First-principles data

r2SCAN meta-GGA gives interstitial H near the interface of SiO2 on relaxed Si0.25Ge0.75(001) (5.7 Å inside a-SiO2 from interface 2, coordinated by 1 O (q = +1) or 1 Si (q = -1)) (remark: one site in one model; one charge is only metastable; its depth differs with its charge; the same calculation in HSE06 missed its lab check) a thermodynamic charge-state transition energy (+1/-1) from the valence band top of Si0.25Ge0.75 of -0.11 eV and a thermodynamic charge-state transition energy (0/-1) from the valence band top of Si0.25Ge0.75 of -0.71 eV.